Computed values

HSE gives the (001) surface of SrIrIn2Ga2 (Pmma) (14.5 Å film) a work function φ of 3.1 eV. rev-vdW-DF2 predicts that a Ga-on-Sn substitution (8-fold site) in AgSn₅Sr₂ (I4mm) (substituted fraction x = 1/20) has a density of states N(E) averaged over approximately E_F ± 0.4 eV of 0.409 states/eV per atom. PET-OMat-S (machine-learned potential) predicts that a neutral missing Mo atom (site 1 of 2) in MoN₂Zr (R-3) (48-atom cell, chemical potentials of the pure elements) has a formation energy E_f of 1.0 eV. r²SCAN predicts that Cr3Si4 (I4/mmm) has a volume per atom of 12 Å3/atom. GGA-PBEsol gives an Au-on-Ni substitution (next to 4 Mo and 8 Pt) in MoNi₃Pt₄ (C2/m) (substituted fraction x = 1/12) (remark: doubtful: it relaxed to a cell whose proportions differ from the given one's by over 8%) a density of states N(E) averaged over approximately E_F ± 0.4 eV of 1.370 states/eV per atom, a spin polarization around the Fermi energy of -9.99 %, a net μ_spin per cell of 2.718 Bohr magnetons and a largest atomic spin magnetic moment of 0.291 Bohr magnetons. PET-MAD-S 1.6 (machine-learned potential) gives the (10-10) surface plane of MgPd₂Sr (R-3m) (7.8 Å thin film) a surface energy of 1.0 J m⁻². HSE06+BSE predicts that a 2D sheet of BrRhTe (P2₁/m) (1-layer) has a binding energy E_b of the lowest-energy direct exciton of 0.445 eV and an E_opt (first bright exciton) of 1.088 eV. SevenNet-l3i5 (machine-learned potential) gives a Mg-on-In substitution in InNi₈Sc₃ (R3m) (substituted fraction x = 1/4) an energy of substitution of -0.1 eV. SCAN+rVV10 gives a 2D sheet of ISY a CBM depth below vacuum of 3.7 eV. vdW-DF2 gives MnS₄Y₂ (Cmc2₁) (remark: not the ground state) a theoretical ε(lowest unoccupied) − ε(highest occupied) of 0.062 eV. r2SCAN+D3(BJ) gives MoSe₃TaTe (Cm) a density of states N(E) averaged over approximately E_F ± 0.4 eV of 0.315 states/eV per atom. WC predicts that a neutral missing Zr atom (site 2 of 2) in O₈SiTiZr₂ (Cmm2) (simulation box of 48 atoms) has a net μ_spin per cell of 4 Bohr magnetons and a largest atomic spin magnetic moment of 0.691 Bohr magnetons. GGA-PBEsol predicts that Ag₄Cu₁₀NiPt (Pm) has a density of states N(E) averaged over approximately E_F ± 0.4 eV of 0.398 states/eV per atom and an excess enthalpy over a mechanical mixture of R3m NiAg₂Cu₅ and R3m PtAg₂Cu₅ of -9.544 meV per atom. r2SCAN+rVV10 gives Ge₂S₃Sb (P2₁/m) an E_f of -0.2 eV/atom. r2SCAN+SOC gives a neutral missing La atom in AgBiLa₂ (P4/mmm) (simulation box of 32 atoms) a density of states N(E) averaged over approximately E_F ± 0.4 eV of 0.809 states/eV per atom. HSE predicts that HfO₃Sr (Cmcm) has a theoretical band gap of 4.9 eV. Experimentally, HfO3Sr (cubic perovskite, Pm-3m) has a band gap of 6.1 eV. PBEsol0 predicts that wurtzite-derived BeN₂Si has a theoretical widest band gap in the vicinity of the Fermi level of 7.134 eV and a theoretical ε(lowest unoccupied) − ε(highest occupied) of 7.134 eV. HISS predicts that HfNb2Ga2 (P4/mbm) has a density of states N(E) averaged over approximately E_F ± 0.2 eV of 0.457 states/eV per atom. HSE predicts that an As-on-N substitution (site 4 of 6) in MoN₃Sr (P1) (substituted fraction x = 1/18) (remark: doubtful: it includes the strain energy of another functional's geometry) has an energy of substitution of 2.5 eV. HSEsol predicts that the (1 0 0) surface plane of Ga₃NP₂ (I-4m2) (3.6 Å thin film) has an absorbed-to-incident intensity ratio I_abs/I_0 at 589 nm (free-standing film) of 0.361 % and an absorbed-to-incident intensity ratio I_abs/I_0 at 193 nm (free-standing film) of 10.49 %. DFT-LDA predicts that ordered AlSiTe₀.₅Se₀.₅ (P2/m) (remark: doubtful: it includes the strain energy of another functional's geometry) has an E_f of -0.3 eV/atom. MACE-MPA-0 (machine-learned potential) predicts that the (0 1 0) surface plane of ordered Mg₀.₂₅Cd₀.₅Zn₀.₂₅O (C2/m) (7.9 Å thin film) has a surface energy of 1.2 J m⁻². GGA-PBEsol predicts that AlCo₆Ga₅ (Cmmm) has a density of states N(E) averaged over approximately E_F ± 0.4 eV of 0.592 states/eV per atom. HSE gives the (0 1 0) surface plane of CdO₃Sr₂ (Immm) (10.1 Å thin film) a theoretical band gap of 3.1 eV.